Calculated properties

YRh₃ [R-3m], (10-11)-oriented surface / DFT (r2SCAN) / work function Φ 3.24 eV
Sn2PBr [R-3m], (01-12) surface / r2SCAN+rVV10 / work function Φ 3.97 eV
ordered Hf₀.₅Zr₀.₅Ru₂Si [P4/mmm], (112)-oriented surface / DFT (r2SCAN) / work function Φ 4.10 eV
Zr₂VRe₃ [R-3m], (01-15)-oriented surface / DFT (r2SCAN) / work function Φ 4.13 eV
Ta₂OsIr₄Pd [P4/mmm], (113)-oriented surface / DFT (r2SCAN) / work function Φ 4.86 eV
ordered PdGe₀.₅Si₀.₅ [P2₁/m], (11-1)-oriented surface / DFT (r2SCAN) / work function Φ 4.67 eV
FeCo₂B [Pnma], (021)-oriented surface / DFT (r2SCAN) / work function Φ 4.61 eV
HfCoAuZn [I-4m2], (100) surface / DFT (r2SCAN) / work function Φ 4.36 eV
Ti₂NbAl [I4/mmm], (100)-oriented surface / DFT (r2SCAN) / work function Φ 4.28 eV
LuSc₂WRu₄ [P4/mmm], (221)-oriented surface / DFT (r2SCAN) / work function Φ 3.58 eV
ScPt5Si [P4/mmm], (113) surface / DFT (PBEsol) / work function Φ 5.13 eV
L12 Cu3Ag [Pm-3m], (111) surface / DFT (r2SCAN) / work function Φ 4.67 eV
PrPdSb [P6₃/mmc], (10-13)-oriented surface / DFT (r2SCAN) / work function Φ 3.00 eV
HfGa2-type TiAl₂, (118)-oriented surface / DFT (r2SCAN) / work function Φ 4.34 eV
VAl₂Ge [I4/mmm], (112)-oriented surface / DFT (r2SCAN) / work function Φ 4.36 eV
ZrPtGe [Pnma], (112) surface / DFT (r2SCAN) / work function Φ 4.41 eV